* AgCaMg5Sr in Pm, no. 6: PET-OMat-S (machine-learned potential) bulk modulus 27 GPa
* Ag2Cu3IrNi in Cm, no. 8: MACE-MPA-0 (machine-learned potential) bulk modulus 137 GPa
* Co5Se8 in F-43m: PBEsol bulk modulus 73 GPa
* Ca2Ir2Ni in Immm, no. 71: PET-OMat-S (machine-learned potential) bulk modulus 97 GPa
* BaCuSbSn in Cmcm, no. 63: PBEsol bulk modulus 54 GPa
* GeLa4Ru4Si2Sn in I4mm, no. 107: HSE06 bulk modulus 71 GPa
* Co3MoSi5 in P3m1, no. 156: PBEsol bulk modulus 201 GPa
* Bi4Cd3MgNa2Rb2 in Fmm2, no. 42: PET-MAD-S 1.6 (machine-learned potential) bulk modulus 19 GPa